Computed values

1. Pt3Ni2Al (space group Cmmm), (010) surface, 11.6 Å film: r2SCAN (remark: doubtful) specific surface energy 2.1 J m-2